Task: estimate the r2SCAN result for the (11-1) face of sodium metagermanate (Na2GeO3) (space group No. 9).
Answer: surface energy γ 0.80 J/m^2

In the lab, Ag2ZnSiS4 (Pc) shows a band gap of 3.28 eV (monoclinic, direct).
Q: What does HSE06 give for wurtzite-kesterite Ag2ZnSiS4?
A: The calculated VBM–CBM gap is 2.93 eV.

Task: estimate the r2SCAN result for MnCo5Pt4 (space group No. 2).
Answer: maximum local magnetic moment 3.76 Bohr magnetons, spontaneous magnetization 1.34 T, unsigned degree of spin polarisation at E_F 32 % and energy change from FM to the most stable non-FM ordering 22.4 meV per magnetic atom

Task: estimate the r2SCAN+D4 result for W6PoSe5S6 (space group C2/m).
Answer: density 8.70 g/cc